First-principles data

Crystal & Case & Method & Remark & Smallest-magnitude principal value of the ²⁹Si hyperfine tensor [MHz] & Median-magnitude eigenvalue of A(²⁹Si) [MHz] & Largest-magnitude principal component of A(²⁹Si) [MHz] \\
\hline
diamond cubic silicon & complex of an interstitial carbon atom and a substitutional arsenic impurity (C_i–As_Si), charge 0, spin 1/2, about Cs symmetry, nucleus: Si with 4 Si at 2.35 to 2.36 Å, 5.38 Å from the atom with the most spin, mean of 2 alike & HSE06 & sensitive to the k-mesh; the isotropic part lacks core polarization & -7.76 & -8.05 & -11.6 \\